Simulation summary

- Zr5Rh2In4 in Pbam, #55: r²SCAN mean Bader charge on zirconium atoms 1.27 e, mean Bader charge on rhodium atoms -1.75 e, mean Bader charge on indium atoms -0.72 e
- SrCoRuO5 in C2/c: r2SCAN+U shortest Co–O bond length 1.84 angstrom, shortest Ru–O bond length 1.92 angstrom, shortest Sr–O bond length 2.45 angstrom